DFT results

formula	symmetry	system	theory	remark	result	measured
CoAu2Cu3Sn6	P3m1	V_Sn^× defect (site 3 of 6), supercell size: 36 atoms, reference: pure elements	PBEsol	-	formation energy E_f 1.55 eV	-
minium (Pb3O4)	-	-	PBEsol	-	E_f -1.07 eV per atom	formation enthalpy -172.4 kcal/mol (291 K)
MoRh2(001) surface	Pnma	slab thickness = 16.4 Å	HSE06	-	theoretical bandgap 0.00 eV	bulk MoRh2 (ε, hexagonal, P63/mmc): band gap 0 eV (a metal, no gap)
Zr2Sn3S5Se5	Cm	freestanding sheet, 2L	r²SCAN+D3(BJ)	-	ionization potential (IP) 6.32 eV	-
BeZnTe2	Pmc21	(010) surface, 21.4 Å film	HSE03	-	ionization potential (IP) 5.39 eV	-
AgCd2AlSe4	I-42m	V_Se^× defect, supercell size: 32 atoms, reference: pure elements	PET-MAD-S 1.6 (machine-learned potential)	-	formation energy E_f 3.01 eV	-
Zr3Co2Au	P4/mmm	-	r2SCAN	-	spin polarisation of the electronic states near the Fermi level 32.74 %; maximum atom-resolved spin moment 1.522 μ_B	-
Ba2Cu2CoO2S2	I4/mmm	He_i^× defect, simulation box of 36 atoms	HSE12	doubtful: the run may have ended in a false, metastable or unconverged electronic or spin state	total spin magnetic moment of the cell 8 μ_B	-